DFT results

Within r2SCAN, Nb3In in Pm-3n (-0.75% uniaxial strain along [110]) is found to have a DOS near E_F (about ±0.2 eV) of 1.429 states/eV per atom, an E_strained − E_unstrained of -0.504 meV atom⁻¹ and a uniaxial stress (+ tensile, − compressive) of 0.949 GPa.
Within r2SCAN, MnPt2 in C2/m is found to have a theoretical density of 16.43 g/cc, a ⟨d_NN⟩ of 2.733 angstrom, an a of 8.716 angstrom, a unit-cell parameter b of 3.934 angstrom, a c of 5.504 angstrom and a cell angle beta (conventional cell) of 107.5 °.
CHN5O3 in Cc (uniaxially strained by -2.4% along [001]) was studied in rVV10 (remark: doubtful), where its directionally averaged hole effective mass (harmonic mean) equals 4.176 mₑ.
Within CHGNet 0.3.0 (machine-learned potential), MgZn2F6 in P-31m is found to have a compression modulus of 92 GPa.
SnBiTe3 in R-3 was studied in HSE06+D3, where its theoretical density equals 6.612 g/cc, its ⟨d_NN⟩ equals 2.833 angstrom, its a equals 7.481 angstrom, its c equals 22.09 angstrom and its average nearest-neighbor distance at the 4-coordinate Sn site equals 2.754 angstrom.
Nb2V2S5Se3 in P3m1 (pressure: 3 GPa) was studied in r²SCAN+D3(BJ), where its a equals 3.333 angstrom, its c equals 22.71 angstrom, its theoretical density equals 5.206 g/cc, its ⟨d_NN⟩ equals 2.434 angstrom and its average nearest-neighbor distance at the 6-coordinate V site equals 2.389 angstrom.
Ba2SiGeTe6 in P-1 (P-1 atomic arrangement with 100% mixed pairs) was studied in BEEF-vdW (remark: doubtful: it includes the strain energy of another functional's geometry), where its formation energy equals -0.73 eV atom⁻¹.
Ti2ZrRuN4 in P-6m2 was studied in r2SCAN, where its theoretical density equals 6.806 g/cc, its ⟨d_NN⟩ equals 2.143 angstrom, its a equals 2.983 angstrom, its c equals 10.89 angstrom and its average nearest-neighbor distance at the 6-coordinate Zr site equals 2.276 angstrom.
Within PBEsol, Cr4Al23 in P6_3/mmc is found to have a wavenumber of the lowest-lying optical phonon at the Brillouin zone centre (negative if imaginary) of 66.69 1/cm.
Within r²SCAN+SOC, Au8Zn2Cd in C2/m (remark: doubtful: it includes the strain energy of another functional's geometry) is found to have a formation energy of -0.15 eV atom⁻¹.
ScIn2Al2N5 in R3m (R3m atomic arrangement with 20% mixed pairs) was studied in PET-OMat-S (machine-learned potential), where its volume equals 13.6 A^3/atom.
In5AlP2As4 in P4mm (+2% uniaxial strain along [110]) was studied in PBEsol, where its a equals 3.945 angstrom, its c equals 16.59 angstrom, its theoretical density equals 6.196 g/cc, its ⟨d_NN⟩ equals 2.679 angstrom, its shortest Al–neighbor distance in the first coordination shell equals 2.538 angstrom and its distance from aluminum to the furthest atom in its first coordination sphere equals 2.822 angstrom.